Task: estimate the r²SCAN+rVV10 result for a surface Ge atom (bonded to H and 3 Ge; 0.4 Å below the adsorbate-free surface's top heavy atom) beside reacted HI (split into I (on Ge) and H (on Ge)) on clean Ge(100)-p(2×2) surface with asymmetric dimers (coverage 0.78 per nm²) (remark: other products may be lower).
Answer: bond distance R(Ge–H) 1.54 Å, shortest Ge-Ge bond distance 2.46 Å and length of the longest germanium–germanium bond 2.51 Å